HSEsol predicts that MgZn2SSe2 [Cm] has a calculated bandgap of 2.82 eV.